Q: What does LAK on r2SCAN geometries give for an O atom (bonded to 2 In and 2 Ga; 3.17 Å from the defect) at interstitial H (charge -1; as a hydroxyl; nearest metals Ga at 2.5 Å, Zn at 2.5 Å, Zn at 2.6 Å, Ga at 2.7 Å and In at 2.9 Å) in amorphous In-Ga-Zn oxide (In:Ga:Zn = 1:3:2) (remark: such values missed their lab check; a learned potential made the glass; metals trap two of the electrons, and in HSE06 such forms are almost never as stable as charge +1; includes a lasting rearrangement of the glass)?
A: The ¹⁷O quadrupolar coupling constant C_Q is -3.03 MHz.

Q: What does r2SCAN with semicore states give for an O atom (bonded to 3 In and 1 Zn at 2.16 to 2.27 Å) in amorphous In-Ga-Zn-O (In:Ga:Zn = 3:1:1) (pristine, quenched model 7) (remark: such values missed their lab check; a learned potential made the glass)?
A: The ¹⁷O quadrupolar coupling constant C_Q is 2.14 MHz.

Q: What does r2SCAN with semicore states give for an O atom (bonded to 1 In and 2 Ga at 1.81 to 2.27 Å) in amorphous In-Ga mixed oxide with a molar In-to-Ga ratio of 1:1 (pristine, quenched model 7) (remark: such values missed their lab check; a learned potential made the glass)?
A: The ¹⁷O quadrupolar coupling constant C_Q is 3.87 MHz.

Task: estimate the DFT-r2SCAN result for an O atom (bonded to 4 In; 3.31 Å from the defect) at an O vacancy (charge +2; the missing O was bonded to 2 In and 1 Zn; nearest metals Zn at 1.7 Å, In at 2.5 Å, In at 2.6 Å, In at 3.4 Å and In at 3.5 Å) in amorphous In-Ga-Zn-O (In:Ga:Zn = 10:1:1) (remark: such values missed their lab check; a learned potential made the glass).
Answer: ¹⁷O quadrupolar coupling constant C_Q 1.88 MHz and quadrupolar asymmetry 0.61

Task: estimate the LAK on r2SCAN geometries result for an O atom (bonded to 1 In and 3 Zn; 2.68 Å from the defect) at interstitial H (charge +1; as a hydroxyl; nearest metals Zn at 2.4 Å, Zn at 2.5 Å, Zn at 2.5 Å, Zn at 2.6 Å and Zn at 2.6 Å) in amorphous In-Zn mixed oxide with a molar In-to-Zn ratio of 1:5 (remark: such values missed their lab check; a learned potential made the glass; includes a lasting rearrangement of the glass).
Answer: ¹⁷O quadrupolar coupling constant C_Q 4.12 MHz

Q: What does LAK on r2SCAN geometries give for an O atom (bonded to 2 In and 2 Zn at 1.96 to 2.15 Å) in amorphous In-Ga-Zn-O (In:Ga:Zn = 2:1:2) (pristine, quenched model 7) (remark: such values missed their lab check; a learned potential made the glass)?
A: The ¹⁷O quadrupolar coupling constant C_Q is -1.62 MHz.

Q: What does HSE06 on r2SCAN geometries give for an O atom (bonded to 4 Zn; 3.89 Å from the defect) at interstitial H (charge -1; as H on metal; nearest metals Zn at 1.6 Å, Zn at 1.7 Å, Zn at 3.1 Å, Zn at 3.5 Å and Ga at 3.5 Å) in amorphous Ga-Zn mixed oxide with a molar Ga-to-Zn ratio of 1:5 (remark: such values missed their lab check; a learned potential made the glass; usually not the lowest form at this charge; includes a lasting rearrangement of the glass)?
A: The ¹⁷O quadrupolar coupling constant C_Q is -1.76 MHz.

Q: What does r2SCAN with semicore states give for an O atom (bonded to 3 Ga at 1.85 to 1.92 Å) in amorphous In-Ga oxide (In:Ga = 1:5) (defect-free, quenched sample 8) (remark: such values missed their lab check; a learned potential made the glass)?
A: The ¹⁷O quadrupolar coupling constant C_Q is 4.73 MHz.

Q: What does DFT-r2SCAN give for an O atom (bonded to 1 In, 1 Ga and 2 Zn; 3.76 Å from the defect) at interstitial H (charge +1; as a hydroxyl; nearest metals In at 2.5 Å, In at 2.6 Å, Ga at 2.6 Å, Zn at 2.7 Å and In at 2.7 Å) in amorphous In-Ga-Zn oxide (In:Ga:Zn = 2:1:3) (remark: such values missed their lab check; a learned potential made the glass)?
A: The ¹⁷O quadrupolar coupling constant C_Q is -2.18 MHz and the quadrupolar asymmetry is 0.64.

Q: What does LAK on r2SCAN geometries give for an O atom (bonded to 3 Ga; 3.24 Å from the defect) at an O vacancy holding two H (charge +2; as one H on metal and a hydroxyl; the missing O was bonded to 3 Ga; nearest metals Ga at 1.8 Å, Ga at 1.8 Å, Ga at 2.3 Å, Ga at 2.9 Å and Ga at 3.3 Å) in Ga2O3 (amorphous) (remark: such values missed their lab check; a learned potential made the glass)?
A: The ¹⁷O quadrupolar coupling constant C_Q is 6.90 MHz.

Q: What does LAK on r2SCAN geometries give for an O atom (bonded to 2 In and 1 Ga; 2.98 Å from the defect) at an O vacancy holding one H (charge -1; as H on metal; the missing O was bonded to 2 In and 2 Zn; nearest metals Zn at 1.7 Å, Zn at 2.0 Å, In at 2.1 Å, In at 2.1 Å and In at 3.1 Å) in amorphous In-Ga-Zn-O (In:Ga:Zn = 1:1:2) (remark: such values missed their lab check; a learned potential made the glass; it may ionize in a larger cell; metals trap two of the electrons, and in HSE06 such forms are almost never as stable as charge +1)?
A: The ¹⁷O quadrupolar coupling constant C_Q is 5.26 MHz.

Task: estimate the LAK on r2SCAN geometries result for an O atom (bonded to 3 In and 1 Ga at 1.99 to 2.21 Å) in amorphous In-Ga mixed oxide with a molar In-to-Ga ratio of 2:1 (pristine, quenched model 4) (remark: such values missed their lab check; a learned potential made the glass).
Answer: ¹⁷O quadrupolar coupling constant C_Q 1.54 MHz

Q: What does LAK on r2SCAN geometries give for an O atom (neighbours Zn at 1.89 Å (which has 4 O), Zn at 1.98 Å (4 O), Zn at 2.04 Å (3 O), Zn at 2.14 Å (4 O); 2.98 Å from the defect) at interstitial H (charge -1; as H on metal; nearest metals Zn at 1.6 Å, Zn at 1.8 Å, Ga at 3.2 Å, Ga at 3.4 Å and Zn at 3.5 Å) in amorphous Ga-Zn mixed oxide with a molar Ga-to-Zn ratio of 1:2 (remark: such values missed their lab check; a learned potential made the glass; usually not the lowest form at this charge; includes a lasting rearrangement of the glass; the sign means little, as η is near 1)?
A: The ¹⁷O quadrupolar coupling constant C_Q is -1.85 MHz and the quadrupolar asymmetry is 0.92.

Task: estimate the LAK on r2SCAN geometries result for an O atom (bonded to 4 In at 2.17 to 2.36 Å) in amorphous In-Zn mixed oxide with a molar In-to-Zn ratio of 2:1 (pristine, quenched model 8) (remark: such values missed their lab check; a learned potential made the glass).
Answer: ¹⁷O quadrupolar coupling constant C_Q 1.64 MHz

Q: What does DFT-r2SCAN give for an O atom (bonded to 3 In and 1 Zn; 3.66 Å from the defect) at interstitial H (charge +1; as a hydroxyl; nearest metals In at 2.6 Å, In at 2.7 Å, In at 2.8 Å, In at 2.9 Å and In at 3.0 Å) in amorphous In-Zn mixed oxide with a molar In-to-Zn ratio of 5:1 (remark: such values missed their lab check; a learned potential made the glass)?
A: The ¹⁷O quadrupolar coupling constant C_Q is -2.03 MHz and the quadrupolar asymmetry is 0.41.

Q: What does DFT-r2SCAN give for an O atom (bonded to 3 In and 1 Zn; 3.56 Å from the defect) at interstitial H (charge +1; as a hydroxyl; nearest metals In at 2.6 Å, In at 2.7 Å, In at 2.8 Å, Zn at 3.0 Å and In at 3.1 Å) in amorphous In-Zn mixed oxide with a molar In-to-Zn ratio of 1:1 (remark: such values missed their lab check; a learned potential made the glass)?
A: The ¹⁷O quadrupolar coupling constant C_Q is -2.03 MHz and the quadrupolar asymmetry is 0.89.

Q: What does DFT-r2SCAN give for an O atom (bonded to 2 In and 1 Ga; 3.61 Å from the defect) at an O vacancy (charge +2; the missing O was bonded to 3 In; nearest metals In at 2.0 Å, In at 2.3 Å, In at 2.4 Å, Ga at 3.1 Å and Ga at 3.4 Å) in amorphous In-Ga-Zn-O (In:Ga:Zn = 3:2:1) (remark: such values missed their lab check; a learned potential made the glass)?
A: The ¹⁷O quadrupolar coupling constant C_Q is 5.48 MHz and the quadrupolar asymmetry is 0.35.

Task: estimate the LAK on r2SCAN geometries result for an O atom (bonded to 3 Ga; 2.87 Å from the defect) (the higher in coupling of 2 such) at an O vacancy holding one H (charge +1; as H on metal; the missing O was bonded to 3 Ga and 1 Zn; nearest metals Ga at 1.7 Å, Ga at 2.1 Å, Ga at 2.3 Å, Zn at 2.8 Å and Ga at 3.5 Å) in amorphous Ga-Zn oxide (Ga:Zn = 5:1) (remark: such values missed their lab check; a learned potential made the glass).
Answer: ¹⁷O quadrupolar coupling constant C_Q 5.84 MHz

Task: estimate the LAK on r2SCAN geometries result for an O atom (bonded to 1 In, 1 Ga and 1 Zn; 2.83 Å from the defect) at an O vacancy holding two H (charge 0; as two H on metals; the missing O was bonded to 1 In, 1 Ga and 1 Zn; nearest metals Zn at 1.8 Å, Ga at 2.1 Å, In at 2.6 Å, Ga at 3.1 Å and Ga at 3.2 Å) in amorphous In-Ga-Zn-O (In:Ga:Zn = 1:2:1) (remark: such values missed their lab check; a learned potential made the glass).
Answer: ¹⁷O quadrupolar coupling constant C_Q 5.49 MHz

Task: estimate the r2SCAN with semicore states result for an O atom (bonded to 1 In, 1 Ga and 1 Zn at 1.82 to 2.20 Å) in amorphous InGaZnO4 (cooled at 3 K/ps) (defect-free, quenched sample 6) (remark: such values missed their lab check; a learned potential made the glass).
Answer: ¹⁷O quadrupolar coupling constant C_Q -2.67 MHz

Task: estimate the DFT-r2SCAN result for an O atom (bonded to 1 In and 3 Zn; 2.84 Å from the defect) at interstitial H (charge -1; as a hydroxyl; nearest metals In at 2.5 Å, In at 2.6 Å, Zn at 2.6 Å, Zn at 2.7 Å and Zn at 2.7 Å) in amorphous In-Ga-Zn-O (In:Ga:Zn = 3:1:2) (remark: such values missed their lab check; a learned potential made the glass; metals trap two of the electrons, and in HSE06 such forms are almost never as stable as charge +1; includes a lasting rearrangement of the glass).
Answer: ¹⁷O quadrupolar coupling constant C_Q -2.40 MHz and quadrupolar asymmetry 0.20

Q: What does LAK on r2SCAN geometries give for an O atom (bonded to 3 In at 2.11 to 2.19 Å) (the higher in coupling of 2 such) in In2O3 (amorphous) (pristine, quenched model 7) (remark: such values missed their lab check; a learned potential made the glass)?
A: The ¹⁷O quadrupolar coupling constant C_Q is 4.30 MHz.

Task: estimate the DFT-r2SCAN result for an O atom (bonded to 3 In and 1 Ga; 3.79 Å from the defect) at interstitial H (charge -1; as a hydroxyl; nearest metals Ga at 2.3 Å, Ga at 2.4 Å, In at 2.8 Å, In at 3.0 Å and In at 3.1 Å) in amorphous In-Ga oxide (In:Ga = 3:1) (remark: such values missed their lab check; a learned potential made the glass; it may ionize in a larger cell; metals trap two of the electrons, and in HSE06 such forms are almost never as stable as charge +1).
Answer: ¹⁷O quadrupolar coupling constant C_Q -3.22 MHz and quadrupolar asymmetry 0.78

Q: What does DFT-r2SCAN give for an O atom (bonded to 1 In and 2 Ga; 2.91 Å from the defect) at an O vacancy holding one H (charge -1; as H on metal; the missing O was bonded to 1 In, 2 Ga and 1 Zn; nearest metals Zn at 2.1 Å, In at 2.2 Å, Ga at 2.2 Å, Ga at 2.8 Å and Zn at 3.1 Å) in amorphous In-Ga-Zn-O (In:Ga:Zn = 1:4:1) (remark: such values missed their lab check; a learned potential made the glass; it may ionize in a larger cell; metals trap two of the electrons, and in HSE06 such forms are almost never as stable as charge +1)?
A: The ¹⁷O quadrupolar coupling constant C_Q is 6.12 MHz and the quadrupolar asymmetry is 0.81.